| Compound | Symmetry | System | Method | Remark | Result | experiment |
|---|---|---|---|---|---|---|
| MnPtAl | P63/mmc | (11-20) surface, 8.6 Å film | r²SCAN | - | E_vac − E_F 4.81 eV | - |
| NbFeGe | Pnma | (010) surface, 7.6 Å film | HSE03 | - | density of electronic states g(E) within roughly 0.2 eV on either side of the Fermi level 0.393 states/eV per atom; spin polarization around the Fermi energy -15.14 %; largest single-site spin moment (m_max) 3.220 Bohr magnetons | - |
| BiSb₂Te₄ | R3̄m, no. 166 | - | HSE06+D3(BJ) | - | theoretical bandgap 0.00 eV | - |
| Pd₂Pt₂Sn | C2/m, no. 12 | - | LDA | - | density of electronic states g(E) within roughly 0.2 eV on either side of the Fermi level 0.623 states/eV per atom | - |
| MgTl2Cl4 | C2/m | (110) surface, 10.8 Å film | r²SCAN | - | theoretical bandgap 4.02 eV | - |
| Pt2Pd9Ag | P4/mmm | - | LDA | - | density of electronic states g(E) within roughly 0.4 eV on either side of the Fermi level 1.555 states/eV per atom | - |
| BeSeTe₂Zn₂ | P3m1, no. 156 | (112̄0) surface plane, 6.1 Å film | BEEF-vdW | - | electron affinity 3.84 eV | - |
| Al₃GaP₂Sb₂ | Cm, no. 8 | (010) surface plane, 4.1 Å film | r²SCAN+D3(BJ) | - | electron affinity 3.68 eV | - |
| InMg₂Pd₉ | P4/mmm, no. 123 | - | HSE | - | density of electronic states g(E) within roughly 0.4 eV on either side of the Fermi level 0.611 states/eV per atom | - |
| Ca₃Cu₂Ga₉ | C2/m, no. 12 | neutral vacancy on the gallium sublattice (V_Ga) (8-fold site), 28-atom cell, from the pure elements | r²SCAN | - | energy of formation 1.21 eV | - |
| tetragonal AgInSe₂ | - | tantalum replacing silver (Ta_Ag), 1 in 8 | r²SCAN | - | a-axis length 6.185 angstrom; c lattice constant 11.94 angstrom; average bond length at the dopant site (4 nearest neighbors) 2.469 angstrom; change in average atomic volume 1.665 % | - |
| FePt₃ | P4/mmm, no. 123 | chromium replacing platinum (Cr_Pt) (site 2 of 2), 1 in 24 | r²SCAN | doubtful: the run may have ended in a false, metastable or unconverged electronic or spin state | substitution energy E_sub -0.04 eV | - |
| TiMnCoSn | F-43m | Mo substituting for Mn, 1 in 8 | N12 | - | substitution energy E_sub 1.22 eV | - |
| Zr2AuAg | P4mm | (110) surface, 4.9 Å film | r²SCAN+SOC | - | specific surface energy 1.54 J/m^2 | - |
| Mg2PdO4 | Imma | neutral Mg vacancy (4-fold site), 56-atom cell | RS-DDH | doubtful | theoretical width of the largest electronic gap close to E_F 1.527 eV | - |
| Cd₅HgSeTe₅ | P3m1, no. 156 | neutral native tellurium interstitial (Teᵢ), 36-atom cell, from the pure elements | HSE | doubtful: it includes the strain energy of another functional's geometry | energy of formation 1.29 eV | - |
| awaruite (FeNi₃) | - | - | GGA-PBEsol | - | magnetic moment 1.16 μ_B/atom | saturation moment per atom 1.2 μB (Cu3Au type, ordered, approximate) |
| Au₄PdSn | P1̄, no. 2 | - | SCAN+rVV10 | - | density of electronic states g(E) within roughly 0.4 eV on either side of the Fermi level 0.331 states/eV per atom | - |
| BeS₂Zn | Cm, no. 8 | (010) surface plane, 9.0 Å film | r²SCAN+D4 | - | ionisation energy 6.51 eV | - |
| Pd7In | - | (100) film, about 8 Å thick, with Cd for the outermost In | GGA-PBEsol | - | theoretical bandgap 0.00 eV | - |
| As₄BeGe₂Zn | I4̄, no. 82 | - | SOGGA | doubtful: it includes the strain energy of another functional's geometry | enthalpy of formation -0.10 eV/atom | - |
| Ga₂In₂O₈Sn | C2/m, no. 12 | - | HSE | doubtful: it relaxed to a cell whose proportions differ from the given one's by over 8% | theoretical width of the largest electronic gap close to E_F 3.048 eV; theoretical electronic gap between occupied and empty levels 3.048 eV | - |
| B₂CrMg₂Rh₅ | P4/mbm, no. 127 | gallium replacing boron (Ga_B), 1 in 8 | r²SCAN+rVV10 | not the ground state | density of electronic states g(E) within roughly 0.4 eV on either side of the Fermi level 0.472 states/eV per atom; spin polarization around the Fermi energy 37.68 %; total spin magnetic moment of the cell 10.78 Bohr magnetons; largest single-site spin moment (m_max) 2.925 Bohr magnetons | - |
| Ga₅PtSc₃ | P6̄2m, no. 189 | neutral antisite platinum on the scandium sublattice (Pt_Sc), 27-atom cell | r²SCAN | - | density of electronic states g(E) within roughly 0.4 eV on either side of the Fermi level 0.349 states/eV per atom | - |